Simulation summary

With r2SCAN, we obtain for P at the N position (PN) in MoN (molybdenum mononitride) [P6_3/mmc, #194] (1 of 16 replaced) a density of states within about 0.4 eV of the Fermi energy of 0.409 states/eV per atom.